Simulation summary

Formula & Space group & Case & Theory & Calculated VBM–CBM gap [eV] & observed \\
\hline
Sr$_{2}$HfSnO$_{6}$ & No. 123 & P = 6 GPa & HSE06@PBE & 5.82 & - \\
sphalerite zinc telluride & - & +1.5% (001) biaxial strain & PBE+D3 & 1.14 & unstrained ZnTe (F-43m): band gap 2.26 eV (298 K) \\